DFT results

crystal, space group, theory, CIELAB lightness L*, color coordinate a*, b* (CIELAB color), CIELAB chroma
BaRhIn2 intermetallic, Cmcm, DFT (r2SCAN), 75, 4, 4, 6
Sr2Pt4In3Ga intermetallic, P-4m2, DFT (r2SCAN), 83, 0.00, 11, 11
ScRh3Ga2, Cmmm, DFT (r2SCAN), 73, 1, 0.00, 1
Ca4Ge5Si2, P2/m, DFT (r2SCAN), 74, 0.00, -3, 3
titanium bismuth nitride (Ti3BiN), Cmcm, DFT (r2SCAN), 75, 1, -1, 2
Sc5Al2Bi intermetallic, I4/mcm, DFT (r2SCAN), 73, 5, 5, 7
palladium bismuth antimonide (Pd6BiSb), Pmma, DFT (r2SCAN), 80, 0.00, 5, 5
Pd5Cu4Au intermetallic, P4/mmm, DFT (r2SCAN), 82, 1, 4, 4